Calculated properties

| Formula | Space group | Case | Functional | Result |
|---|---|---|---|---|
| ordered Hf₀.₂₅Zr₀.₇₅Se₂ | R-3m | 2D sheet, 2-layer stack | GAM | direction-averaged hole mass m_h (harmonic mean) 0.189 m0 |
| Tl₂MnCl₂Br₄ | I4/mmm | - | hybrid DFT (HSE06) | maximum local spin moment 3.389 Bohr magnetons |
| NiAl₇ | Fm-3m | Si incorporated on the Al sublattice (next to 12 Al), 1/28 substitution | DFT (r2SCAN) | substitution energy 0.30 eV |
| Ca₃Mg₂Al₇ | C2/m | (100) surface, 4.6-Å-thick slab | hybrid DFT (HSE06) | work function Φ 3.44 eV |